First-principles data

We ran RPBE on P at the Σ9 (114)[1-10] symmetric tilt grain boundary in fcc Ir (0.8 solute atoms per nm²) (remark: the same calculation in r2SCAN missed its lab check; a lower structure may exist) and found that its segregation energy at the most stable site, relative to the most stable site in bulk Ir (negative = bound) is -2.04 eV.

When F diffusion along the coincidence interface of Ir(111) with N-terminated TiN(111) (matched at 16:13 surface cells, rotated by 13.9°, TiN strained by 0.8% and 0.8%) is calculated with RPBE (remark: the same calculation in r2SCAN missed its lab check; an idealized interface), the energy change on segregation from the lowest-energy site in bulk Ir (negative if energetically favourable) is -3.42 eV.